At the r2SCAN+U level, V2SrO4 (P21/c) shows a bulk modulus B of 174 GPa.